When Cu8Rh (I4/mmm, No. 139) is calculated with r²SCAN+SOC, the DOS near EF (about ±0.4 eV) is 0.447 states/eV per atom.

We ran DFT (LDA) on the (100) CsNbTe4Tl2 surface (I-42m, No. 121) (12.3 Å thick film) (remark: doubtful: it includes the strain energy of another functional's geometry) and found that its surface energy γ is 0.27 J/m^2.

When Va(Se)[0] (site 3 of 5) in Cd5HgSe5Te (Cm, No. 8) (36-atom simulation cell, with respect to the elemental phases) is calculated with DFT (LDA) (remark: doubtful: it includes the strain energy of another functional's geometry), the formation energy E_f is 2.37 eV.

When the (110) CuMgP surface (F-43m, No. 216) (6.1 Å thick film) is calculated with DFT-HSE06, the ionization energy is 4.31 eV.

When ordered GaTe0.375Se0.625 (P3m1, No. 156) is calculated with r²SCAN+D3(BJ), the calculated widest gap in the density of states around EF is 0.712 eV and the calculated energy of the lowest unoccupied state relative to the highest occupied state is 0.712 eV.

When Rh2CoSe6 (C2/m) is calculated with DFT-r2SCAN, the ΔHf is -0.43 eV per atom.

We ran DFT-r2SCAN on the (100) O4RuW surface (Cmmm, No. 65) (13.5 Å thick film) and found that its DOS near EF (about ±0.2 eV) is 0.568 states/eV per atom.

When Va(Se)[0] (site 1 of 4) in HfSe8TaZr2 (C2/m, No. 12) (24-site supercell) is calculated with DFT-PBEsol, the DOS near EF (about ±0.4 eV) is 0.355 states/eV per atom.